DFT results

| Compound | Space group | Functional | Remark | Result |
|---|---|---|---|---|
| Pt2TaSe4STe | Cm, no. 8 | DFT-PBEsol | - | formation energy from the elements -0.5 eV per atom |
| CuSc2O4 | I4/mmm, no. 139 | DFT-PBEsol | - | formation energy from the elements -2.6 eV per atom |
| Ni2Li | Imma, no. 74 | r²SCAN+rVV10 | - | formation energy from the elements 0.1 eV per atom |
| Bi4La5Sb | Immm, no. 71 | DFT (r2SCAN) | - | crystal density 7.504 g/cc; mean NN distance 3.310 angstrom; cell length a 4.695 angstrom; b 6.637 angstrom; lattice parameter c 23.46 angstrom; mean distance d_avg of the 6 nearest atoms from the Bi site 3.324 angstrom |
| Ta2NbReSe8 | Pmm2 | r²SCAN+rVV10 | - | crystal density 8.107 g/cc; mean NN distance 2.558 angstrom; cell length a 3.395 angstrom; b 13.02 angstrom; lattice parameter c 5.897 angstrom; mean distance d_avg of the 6 nearest atoms from the Re site 2.537 angstrom |
| Ag2KCs3Sb2 | Pm, no. 6 | DFT-PBEsol | doubtful | static dielectric constant κ 12 |
| Zn2SSe | I4_1/amd, no. 141 | DFT (r2SCAN) | - | formation energy from the elements -0.6 eV per atom |
| InMgAsSe | R3m, no. 160 | DFT (r2SCAN) | - | calculated lowest direct bandgap 1.030 eV |